Simulation summary

1. trigonal LaScPd₂Ga₂ (space group P-3m1): PBEsol calculated energy gap 0.00 eV
2. monoclinic BeCu₂SiSe₂S₂ (space group Pm), periodic 2/2 multilayer: HSE06 (remark: doubtful: the cells may differ in a second way, such as a distortion that only some of them made, so their differences needn't come from the stated change) calculated energy gap 0.68 eV